At the DFT-PBEsol level, a (110) film of Fe2CuAl3 (about 8 Å thick, with Ag for the outermost Cu) shows an average nearest-neighbor distance of 2.452 angstrom, an out-of-plane distance between the outermost atoms of 7.173 angstrom and a nearest-neighbour distance from a substitution site to the rest of the slab of 2.602 angstrom. At the DFT (r2SCAN) level, a (110)-oriented Hf5Zn surface in P4/mmm (d_slab = 6.7 Å) shows an average nearest-neighbor distance of 2.893 angstrom, a z_max − z_min of the slab's atomic positions of 4.773 angstrom and a shortest interatomic contact of 2.763 angstrom. At the DFT (r2SCAN) level, a (10-11)-oriented Nb3W4 surface in R-3m (d_slab = 7.7 Å) shows an average nearest-neighbor distance of 2.610 angstrom, a z_max − z_min of the slab's atomic positions of 6.544 angstrom and a shortest interatomic contact of 2.500 angstrom. At the DFT (r2SCAN) level, a (110)-oriented Ba5Zn4Ga surface in P4/mmm (d_slab = 11.3 Å) shows an average nearest-neighbor distance of 3.344 angstrom, a z_max − z_min of the slab's atomic positions of 8.827 angstrom and a shortest interatomic contact of 3.322 angstrom. At the hybrid DFT (HSE06) level, the (100) surface of BaSrPtO3 in C2/m (12.9 Å film) shows an average nearest-neighbor distance of 2.217 angstrom, a z_max − z_min of the slab's atomic positions of 10.61 angstrom and a shortest interatomic contact of 2.013 angstrom. According to DFT (r2SCAN), a (10-10)-oriented Pd6Ge2As surface in P-62m (d_slab = 5.9 Å) has an average nearest-neighbor distance of 2.497 angstrom, a z_max − z_min of the slab's atomic positions of 4.280 angstrom and a shortest interatomic contact of 2.479 angstrom. According to DFT (r2SCAN), a (010)-oriented Ti5In surface in Amm2 (d_slab = 7.3 Å) has an average nearest-neighbor distance of 2.721 angstrom, a z_max − z_min of the slab's atomic positions of 6.120 angstrom and a shortest interatomic contact of 2.643 angstrom. At the hybrid DFT (HSE06) level, a (100)-oriented Mg4ZnSe5 surface in I-4m2 (d_slab = 6.2 Å) shows an average nearest-neighbor distance of 2.493 angstrom, a z_max − z_min of the slab's atomic positions of 4.418 angstrom and a shortest interatomic contact of 2.423 angstrom.